Calculated properties

Q: What does r²SCAN give for monoclinic In$_{2}$GaN$_{3}$ (space group Cc) (remark: doubtful: it includes the strain energy of another functional's geometry)?
A: The energy relative to the Imm2 ordering is -5.903 meV per atom.